aluminum-doped 4H-SiC with a doping concentration of 10^19.4 cm⁻³, grown at 2200 °C, an anion share of 0.9 and a hydrogen pressure of 10^−1 bar; HSE06 defect energies in mass action (remark: hydrogen from H2 or its compound with the anion, whichever gives it the lower chemical potential; in holes, at the solubility limit); log10 of the doping limit in cm⁻³: 19.35
SnSe containing 10^19.83 Na atoms/cm³, grown at 300 °C and anion richness 1 (0 = anion-poor, 1 = anion-rich); VASP (PBEsol with hybrid band edges) (remark: in holes, at the solubility limit); log10 of the doping limit in cm⁻³: 19.42